At the r2SCAN+rVV10 level, the band of the skeletal bend at CH bonded to two C and Ru (mixed with the bend of CH bonded to two C and Ru; skeletal bend at Ru bonded to five C and two O; one mode per cell) at the reacting site before the step O-H* + O-Ru(C5H5)* → (O)2Ru* + CpH (earlier: RuCp2 binds at O-H and loses Cp as CpH) on amorphous SiO2 with a surface OH density of 4.1 nm⁻² (simulation cell of 1.5 nm²) (remark: not checked against measurements; one small patch, and a learned potential made the glass) shows an out-of-plane IR intensity per cell of 0.1 km/mol.